* adsorbate-free W(110), surface W atom (bonded to 10 W, and to B of the adsorbate; level with the adsorbate-free surface's top heavy atom; one of 3 alike) beside reacted BCl3 (split into BCl (on W) and 2 × Cl (on W)), surface coverage 0.88 nm⁻²: r²SCAN on r²SCAN+rVV10 geometries (remark: other products may be lower) Q_Bader of W (ground state) 0.13 e, Bader charge of W with the core hole (hole charge included) -0.49 e, range (max − min) of W 4f7/2 shifts over like atoms in the initial-state approximation 0.24 eV